DFT results

Formula	Space group	Case	Method	Remark	Result
hydroxylated monoclinic HfO2(-111), with 2.3 terminal OH and 2.3 bridging OH per nm²	-	Cl atom (bonded to P) of intact adsorbed PCl3, coverage 0.76 per nm²	r²SCAN+rVV10	at best metastable, as a reacted form is lower	bond length Cl-P 2.07 Å; height above the adsorbate-free surface's top heavy atom 3.4 Å
hydrolytic cleavage of the tungsten–oxygen bond of the WO₃ model compound WO₂(OH)-OWO₂OH by H2O in an aqueous medium	-	3 extra explicit H2O, pure water, hydrolysis reaction	ωB97M-V/SMD//B3LYP-D4	this method missed its lab check; includes the metal's uptake of water; the metal may hold too few waters; forms with a further bridge, which can be much lower, were left out	Gibbs energy of the reactant complex relative to the separated reactants (25 °C) -47.4 kJ/mol; Gibbs energy of the transition state relative to the separated reactants (W-O breaks, 25 °C) -12.1 kJ/mol; Gibbs energy of the product complex relative to the separated reactants (25 °C) -15.9 kJ/mol
monoclinic ZrO₂	-	substitutional N impurity at the O site, O site with 3 Zr ligands, mean bond length 2.09 Å, net spin moment 1 μB when the charge is +2 and 0 μB when it is +1, metastable geometry at charge +2	HSE06 + one-dimensional multiphonon theory	one charge is never the lowest (negative U); the host also self-traps holes; such values missed their lab check badly, and real capture can be far faster	direct multiphonon capture cross-section at 300 K (hole capture at charge +1) 9.6e-18 cm²; direct multiphonon capture cross-section at 150 K (hole capture at charge +1) 1.5e-18 cm²; direct multiphonon capture cross-section at 450 K (hole capture at charge +1) 2.3e-17 cm²; direct multiphonon capture coefficient at 300 K (hole capture at charge +1) 6.1e-11 cm³/s; activation energy of the capture cross-section near 300 K (hole capture at charge +1) 0.06 eV
BiSbTe3	P2/m	Re on Sb's site, an ordered alloy	HSE06	-	distance from the Re atom to its nearest neighbour, Te (charge +1) 2.75 Å; displacement of the Re atom from the lattice site (charge +1) 0.22 Å; distance from the Re atom to its nearest neighbour, Te (charge 0) 2.72 Å; displacement of the Re atom from the lattice site (charge 0) 0.20 Å
amorphous mixed oxide of indium, gallium and zinc in the atomic proportions 1:2:1	-	O atom (bonded to 3 In and 1 Zn; 3.49 Å from the defect) at interstitial H (charge +1; as a hydroxyl; nearest metals In at 2.6 Å, Zn at 2.7 Å, In at 2.8 Å, Zn at 2.9 Å and In at 3.0 Å)	HSE06 on r²SCAN geometries	such values missed their lab check; a learned potential made the glass	quadrupole coupling C_Q of ¹⁷O 4.25 MHz
reaction Co(iPr-amd)2* → Co(CH3CH(CH2)NC(CH3)NCH(CH3)CH3)(iPr-amd)* + H* on Co/Si-terminated CoSi(100) precovered with 0.6 iPr-amd per nm²	-	1.56 nm² cell, iPr-amd: N,N'-diisopropylacetamidinate	r²SCAN+rVV10//rev-vdW-DF2	the same calculation in rev-vdW-DF2 missed its lab check on clean surfaces' barriers; the barrier may be far too high, as the path may not begin at the reactant's lowest pose; the clean surface was searched harder than the layer; the slab's lower magnetic state isn't used; may be off by tenths of an eV, from the treatment of spin; may be bound too weakly, as this method favours another spin; it binds differently on the clean surface	energy of the transition state less that on the clean surface, both relative to the gas 2.35 eV
amorphous mixed oxide of indium, gallium and zinc in the atomic proportions 1:3:6	-	Ga atom (bonded to 4 O; to 5 O without the defect; 2.17 Å from the defect) at an O vacancy (charge +2; the missing O was bonded to 1 In, 1 Ga and 2 Zn; nearest metals Ga at 2.2 Å, Zn at 2.2 Å, Zn at 2.3 Å, In at 2.5 Å and Zn at 2.9 Å)	HSE06 on r²SCAN geometries	such values missed their lab check; a learned potential made the glass	quadrupole coupling C_Q of ⁷¹Ga 21.8 MHz
N vacancy near the interface of SiO2 on Si3N4 (model 2)	-	d = 2.2 Å from interface 2 into a-Si₃N₄, local coordination 3 × Si	HSE06	one site in one model; the glass itself may hold the carrier; the defect moves or rebonds away from this site; this method missed its lab check	transition level above valence band of amorphous Si3N4 (-1/-3) 4.28 eV; transition level below conduction band of amorphous Si3N4 (-1/-3) 0.16 eV; transition level above valence band of amorphous SiO2 (-1/-3) 6.90 eV; transition level below conduction band of amorphous SiO2 (-1/-3) 0.57 eV
anatase TiO₂(001) with a terminal hydroxyl coverage of 4.7 OH/nm²	-	reaction OH* + AcOH → OAc* + H2O (surface group's replacement), 1.28 nm² supercell	r²SCAN+rVV10	the saddle covers only a later part of the step	zero-point correction to the activation barrier (from the adsorbed state) -0.02 eV; zero-point correction to the transition-state energy (relative to the separated reactants) 0.02 eV
Al–O bond cleavage in Al(OH)₂(H₂O)-OAl(OH)₂(H₂O) (a cluster model of Al₂O₃) by HBr in aqueous solution	-	extra explicit H2O: 3, etchant: 1 mol/L, preassociated, pathway: direct, no adduct	LC-ωPBE-D3(BJ)/SMD//B3LYP-D4	this method missed its lab check; the metal has fewer neighbors than in many solids, so may react far more easily than its film; the metal may hold too few waters; ωB97M-V's barriers on metals are below measured ones; forms with a further bridge, which can be much lower, were left out	Gibbs energy barrier at 25 °C (largest rise from the reactants or any minimum reached first) 60.9 kJ/mol; log10 of the Eyring rate per bond in s⁻¹ (25 °C, 1 mol/L of preassociated etchant) 2.1
Ge(100)-(2×1), with one OH and one H on each dimer, and every OH on the same side of the row	-	etch step (*Ge)2(*GeH)Ge(OH) + H2O(g) + H2O(g) → (*Ge)(*GeH)Ge(OH)2 + *GeH + H2O(g) (H2O breaking the Ge-Ge back bond, with a second H2O as the proton's relay), at the Ge that starts bonded to O at 1.80, Ge at 2.44, Ge at 2.45 and Ge at 2.52 Å, whose 2.45 Å bond breaks, 1.28 nm² cell	r²SCAN+rVV10	-	Ge-O distance at the transition state (a bond that the reaction forms) 1.84 Å; O-H distance at the transition state (a bond that the reaction forms) 1.00 Å; Ge-H distance at the transition state (a bond that the reaction forms) 1.75 Å; O-H distance at the transition state (a bond that the reaction breaks, shorter of two) 1.32 Å; O-H distance at the transition state (a bond that the reaction breaks, longer of two) 1.67 Å; Ge-Ge distance at the transition state (a bond that the reaction breaks) 3.45 Å
zincblende GaAs	-	pair made of a substitutional S impurity at the As site and H in an interstitial position, charge 0, atom: Ga with 1 H at 1.61 Å and 3 As at 2.42 Å, 1.6 Å from the defect	r2SCAN	-	Bader charge of Ga (ground state) 0.73 e; change in the Bader charge of Ga (from the perfect crystal) 0.06 e
amorphous GaZnO_x (Ga/Zn = 2/1)	-	O atom (neighbours Ga at 1.83 Å (which has 4 O), Ga at 1.85 Å (4 O), Zn at 1.97 Å (4 O); 3.06 Å from the defect) at an O vacancy (charge +2; the missing O was bonded to 3 Ga; nearest metals Ga at 2.7 Å, Ga at 2.7 Å, Ga at 3.3 Å, Zn at 3.3 Å and Ga at 3.3 Å)	LAK with a full core hole on r²SCAN geometries	such values missed their lab check; a learned potential made the glass	shift of the onset of the O K-edge absorption (relative to the same atom without the defect) -0.12 eV; shift of the centroid of the O K-edge absorption (relative to the same atom without the defect) -0.01 eV
CH₃CH(CH₃)OH(ads) → CH₃C(CH₃)OH(ads) + H(ads) on Ru(0001) with 1.3 nm⁻² of preadsorbed 1,5-cyclooctadiene	-	1.59 nm² cell, cod: 1,5-cyclooctadiene	r²SCAN+rVV10//rev-vdW-DF2	the same calculation in rev-vdW-DF2 missed its lab check on clean surfaces' barriers	activation barrier from the adsorbed reactant 0.82 eV
cubic diamond (C)	-	substitutional Pt dopant, charge +1, spin 1/2, about C3v symmetry, nucleus: C with 4 C at 1.52 to 1.54 Å, 3.65 Å from the atom with the most spin, mean of 3 alike	r²SCAN on HSE06 geometries	in a test radical the isotropic part was over 25% off the all-electron value	isotropic ¹³C hyperfine coupling a 8.23 MHz; axial ¹³C hyperfine coupling b (A∥ = a + 2b) 1.31 MHz
one added water molecule, intact or split into two hydroxyls, in amorphous Ga-Zn oxide (Ga:Zn = 1:2)	-	at a site beside a void where it rests at charge 0 as two hydroxyls, with O bonded to Ga at 1.90 Å, Zn at 2.03 Å, Zn at 2.44 Å, and O bonded to Zn at 1.99 Å, Zn at 2.05 Å, Zn at 2.36 Å	HSE06 (relaxed in HSE06)	a learned potential made the glass; not checked against measurements, and a related check on crystals missed; one site in one model	energy as two hydroxyls less that as the whole molecule -0.42 eV
layered hexagonal (held flat) AlN with Sr on 8.33% of the cation sites and Hf on 8.33% of the cation sites	-	stress-free, one quasi-random Al40Sr4Hf4N48 cell	HSE06 on r²SCAN+rVV10 geometries	not checked against measurements	energy relative to the wurtzite phase 256.0 meV per formula unit
the gas-phase ligand exchange IrCl(CO)3 + SiH3N(CH3)2 → Ir(N(CH3)2)(CO)3 + SiH3Cl	-	-	ωB97X-D3(BJ)	-	activation entropy at 298 K and 1 bar (from separated reactants, singlet path) -194.1 J/(mol K); zero-point contribution to the activation enthalpy (from separated reactants, singlet path) 4.9 kJ/mol
reaction Rh(C2H4)2(Cp)* → Rh(cyclo[CCHCHCHCH])(C2H4)2* + H* on Rh(211) precovered with 7.3 CO per nm²	-	supercell area of 1.78 nm²	harmonic transition-state theory on optB88-vdW//rev-vdW-DF2	the same calculation in rev-vdW-DF2 missed its lab check on clean surfaces' barriers; may be too fast, as any rise to the separated fragments isn't counted	log10 of the reaction probability per collision from the gas (300 °C, if the layer doesn't block it) 0.0
tetragonal SrTiO₃	-	substitutional Tc impurity at the Ti site, charge -1, spin 1, about C2h symmetry, nucleus: O with 1 Ti at 1.87 Å, 1 Tc at 2.01 Å and 2 Sr at 2.70 to 2.71 Å, 2.01 Å from the atom with the most spin, mean of 2 alike	r²SCAN on HSE06 geometries	some of the distortion may be the host's own; in a test radical the isotropic part was over 25% off the all-electron value	isotropic ¹⁷O hyperfine coupling a -2.91 MHz; axial ¹⁷O hyperfine coupling b (A∥ = a + 2b) 2.27 MHz
EtOH adsorbed on α-cristobalite SiO2(101) with 4.9 OCH3 per nm²	-	intact molecule, surface coverage 0.61 nm^-2	r²SCAN+rVV10	not checked against measurements; distant slab atoms move, so it may depend on the cell's size	adsorption energy (negative if bound) -0.54 eV
amorphous In-Ga-Zn oxide (In:Ga:Zn = 2:1:2)	-	In atom (bonded to 6 O; 3.46 Å from the defect) at interstitial H (charge -1; as H on metal; nearest metals Ga at 1.6 Å, Ga at 1.9 Å, Zn at 3.1 Å, In at 3.1 Å and Ga at 3.4 Å)	r2SCAN	not checked against measurements; a learned potential made the glass; usually not the lowest form at this charge; includes a lasting rearrangement of the glass; without the cell's charged background, about 0.2 eV higher per unit of positive charge; with the core hole its sign may differ	initial-state In 1s binding-energy shift (relative to its element's mean in the defect-free film) -0.17 eV; initial-state In 1s binding-energy shift (relative to the same atom without the defect) 0.48 eV
Ni₂Al₃	P3̄m1, trigonal	diffusion of interstitial Br, resting configuration: Br substituting for Ni, displaced Ni atom pushed off its site, maximum-diffusivity direction within the (001) plane, P_Br₂ = 1 bar, dilute solution assumed, no compound formed	r²SCAN+rVV10 + harmonic transition-state theory on rescaled r²SCAN geometries and vibrations	not checked against measurements; the lowest interstitial has a host atom off its site, which may take a high barrier to reach; one saddle of the network is mostly a move of host atoms, with an assumed prefactor; reaching this path from the most stable site may cost more	log10 of the permeability in atoms/(m s) (100 °C) -39.3; log10 of the permeability in atoms/(m s) (400 °C) -14.0; log10 of the permeability in atoms/(m s) (800 °C) -2.2
w-AlN	-	pair made of a substitutional Zr impurity at the Al site and a vacancy on the N sublattice, charge +1, spin 1/2, about Cs symmetry, nucleus: Zr with 4 N at 2.04 to 2.79 Å, part of the defect and with the most spin	HSE06	-	net spin on the atom (in its Voronoi cell) 0.459 electrons; net s spin on the atom (in its PAW sphere) 0.030 electrons; net p spin on the atom (in its PAW sphere) 0.005 electrons; net d spin on the atom (in its PAW sphere) 0.265 electrons; net f spin on the atom (in its PAW sphere) 0.001 electrons